Computed values

compound & system & method & remark & isotropic part of the ¹¹⁵In hyperfine tensor [MHz] & A_min(¹¹⁵In) (hyperfine principal value of smallest magnitude) [MHz] & principal hyperfine parameter Aii of ¹¹⁵In (second largest in magnitude) [MHz] & A_max(¹¹⁵In) (hyperfine principal value of largest magnitude) [MHz] \\
\hline
reduced-density amorphous InGaZnO4 (ρ = 5.53 g cm⁻³) & In atom (neighbours O at 2.09, 2.10, 2.13 and 2.18 Å; nearest metal In at 3.04 Å; 2.18 Å from the defect) at an O vacancy (charge +1; the missing O was bonded to 4 In; nearest metals In at 2.2 Å, In at 2.3 Å, In at 2.5 Å, In at 2.5 Å and Ga at 3.5 Å) & LAK on r²SCAN geometries & not checked against measurements; a learned potential made the glass; the isotropic part lacks core polarization; this form is never the stable one in HSE06 & 1750 & 1703 & 1709 & 1839 \\